{"compound": "(310) intermetallic FeCo4Al surface", "space_group": "C2/m, #12", "method": "r²SCAN", "surface formation energy [J/m^2]": 2.32}
{"compound": "(0001) intermetallic Sr2ZnSn3 surface", "space_group": "P63/mmc, #194", "method": "r²SCAN", "surface formation energy [J/m^2]": 0.78}